{"formula": "Ir", "sg": "Fm-3m", "case": "free-standing 0.82 nm diameter [110] nanowire, 10 atoms per repeat", "xc": "PBEsol on rescaled r²SCAN geometries", "remark": "not checked against measurements", "formation energy per atom relative to the parent bulk crystal at 0 K [eV per atom]": 1.467, "excess energy normalized by the nominal surface area at 0 K [J/m^2]": 3.39}
{"formula": "cubic Mo", "sg": "Im3̄m", "case": "suspended (100)-oriented film, 0.63 nm in thickness,, 4 ML thick", "xc": "r²SCAN", "remark": "not checked against measurements; magnetic here, unlike the bulk, perhaps spuriously", "formation energy per atom relative to the parent bulk crystal at 0 K [eV per atom]": 1.071, "excess energy normalized by the nominal surface area at 0 K [J/m^2]": 3.45}